the aqueous equilibrium [AlF5(H2O)]²⁻ + F⁻ ⇌ [AlF6]³⁻ + H2O / ωB97M-V/SMD//B3LYP-D4 with 12 explicit outer waters (remark: this method missed its lab check; the method's mean absolute error on like measurements is 1.8 log units) / log10 of the binding constant at 25 °C: 1.3 / standard Gibbs energy of reaction at 25 °C: -7.4 kJ/mol